RPBE//rev-vdW-DF2 gives star-C4 adsorbed on Si-terminated tetragonal WSi2(112) (star-C4: three bare carbon atoms around a fourth) (remark: the same calculation in rev-vdW-DF2 missed its lab check; the surface itself rearranges) a ΔE_f [CH4(g)/H2(g) reference] of 9.11 eV.

r2SCAN+rVV10//rev-vdW-DF2 predicts that Ir(cyclo[C(CH2)CHCHCHCH])(chd) adsorbed on Ir(111) (chd: 1,3-cyclohexadiene) (remark: the same calculation in rev-vdW-DF2 missed its lab check) has a formation energy (reference species: Ir(s), CH4(g), H2(g)) of 11.14 eV.

rev-vdW-DF2 gives Ru(cyclo[CCHCHCHCHCH])(chd) adsorbed on Ru(0001) precovered with 1.3 C6H6 per nm² (1.59 nm² cell, chd: 1,3-cyclohexadiene) (remark: this method missed its lab check on clean surfaces) a formation energy (reference species: Ru(s), CH4(g), H2(g)) of 10.71 eV and a ΔΔE_ads vs. clean surface (positive = weaker binding) of 0.57 eV.

rev-vdW-DF2 predicts that adsorbed CH3C(CH2)NCCHN on Co/Si-terminated CoSi(100) (remark: this method missed its lab check) has an E_f [CH4(g)/NH3(g)/H2(g) reference] of 5.62 eV.

r2SCAN+rVV10//rev-vdW-DF2 gives atomic H adsorbed on Rh(111) precovered with 7.9 CH3 per nm² (1.01 nm² cell) (remark: the same calculation in rev-vdW-DF2 missed its lab check on clean surfaces; the search may have missed a lower arrangement of the layer; the slab's lower magnetic state isn't used) an E_form (ref. H2(g)) of -0.26 eV and a ΔΔE_ads vs. clean surface (positive = weaker binding) of 0.37 eV.

DFT-HSE06 predicts that interstitial H near the interface of amorphous HfO2 on amorphous SiO2 (5.5 Å into the amorphous HfO2 from interface 2, bonded to 1 O at charge +2, bonded to 3 Hf at charge -1, Fermi level at the VBM of amorphous HfO2, against H2 molecules) (remark: one site in one model; not checked against measurements) has a formation energy (q = +1) of -3.59 eV and a formation energy (q = -1) of 4.39 eV.

RPBE//rev-vdW-DF2 predicts that Mo(NH)(PF3)/β-Mo2N(001) (mixed Mo/N termination) (remark: the same calculation in rev-vdW-DF2 missed its lab check; some starts fell apart, so it may be short-lived) has a ΔE_form, energy zero set by solid Mo and HF, PH3, NH3 and H2 gases of -0.47 eV.

rev-vdW-DF2 gives cyclo[CCHCHCHCHCH](ads) on Al3Ti(110), Al-terminated (remark: this method missed its lab check) a ΔE_f [CH4(g)/H2(g) reference] of 6.46 eV.

r2SCAN+rVV10//rev-vdW-DF2 gives HCOO on Mo(110) at an initial Cp coverage of 2.3 nm⁻² (surface cell area 1.75 nm²) (remark: the same calculation in rev-vdW-DF2 missed its lab check on clean surfaces) an E_f [H2O(g)/CH4(g)/H2(g) reference] of -0.22 eV.

RPBE//rev-vdW-DF2 gives BHOCH(CH2N(CH3)2)(CH3) adsorbed on Cu(111) (remark: the same calculation in rev-vdW-DF2 missed its lab check) a formation energy relative to BH3(g), H2O(g), CH4(g), NH3(g) and H2(g) of 5.06 eV.

DFT-HSE06 predicts that interstitial O in amorphous Ga2O3 (at a site where it rests at charge 0 as a peroxide ion, with O bonded to Ga at 1.93 Å, Ga at 2.05 Å, and O bonded to Ga at 1.85 Å, Ga at 2.02 Å, Fermi level at the conduction band minimum, against ½O2) (remark: a learned potential made the glass; not checked against measurements, and a related check on crystals missed; a single hole may be bound too weakly; one site in one model) has a defect formation energy, q = -1 of -0.17 eV.

DFT-HSE06 predicts that an N vacancy near the interface of Si3N4 on the polar faces of GaN (5.5 Å into the amorphous Si3N4 from interface 1, the Ga face, (0001), of GaN against Si3N4, at a site bonded to 3 Si, Fermi level at the VBM of GaN, against N2 molecules) (remark: one site in one model; includes a wider rearrangement of the stack; the defect moves or rebonds away from this site; not converged with the cell's size; not checked against measurements) has a formation energy (q = -1) of 4.49 eV.

RPBE//rev-vdW-DF2 gives SiF2CH3 on Si-terminated CoSi2(111) (remark: the same calculation in rev-vdW-DF2 missed its lab check) a formation energy relative to CH4(g), SiH4(g), HF(g) and H2(g) of -2.24 eV.

HSE06 (relaxed in HSE06) gives F on O's site in amorphous InGaZnO4 (cooled at 270 K/ps) (at an O site originally bonded to Ga at 1.88 Å, In at 2.08 Å, Zn at 2.28 Å, In at 2.36 Å, Fermi level at the conduction band minimum, against ½F2 and ½O2) (remark: a learned potential made the glass; not checked against measurements; one site in one model; includes a lasting rearrangement of the glass) a defect formation energy, q = -1 of 0.09 eV.

r2SCAN+rVV10//rev-vdW-DF2 gives CH2CCHC(ads) on Ni(111) (remark: the same calculation in rev-vdW-DF2 missed its lab check) a ΔE_f [CH4(g)/H2(g) reference] of 5.18 eV.

rev-vdW-DF2 predicts that SiClI adsorbed on Si-terminated ZrSi2(021) (axes c < a < b) (remark: this method missed its lab check) has a formation energy relative to HCl(g), SiH4(g), HI(g) and H2(g) of -2.58 eV.